Calculated properties

Q: What does DFT-LDA give for the point defect As(S) (site 3 of 5) in Zn7S5Te2 (P1, #1) (1/10 substitution) (remark: doubtful: it includes the strain energy of another functional's geometry)?
A: The substitution energy E_sub is 2.33 eV.

Task: estimate the PET-OMAD-S (machine-learned potential) result for the point defect Zn(Ag) in Sc3AgIn2 (P-3m1, #164) (1/6 substitution).
Answer: substitution energy E_sub -0.14 eV

Task: estimate the PET-OMat-S (machine-learned potential) result for the point defect Ti(Y) in Mg3Y3Rh2Zn (P31m, #157) (1/9 substitution).
Answer: substitution energy E_sub 1.21 eV

Task: estimate the HSE06 hybrid DFT result for the point defect Hf(Ti) in Ti2MoCo (Fm-3m, #225) (1/16 substitution).
Answer: substitution energy E_sub 0.36 eV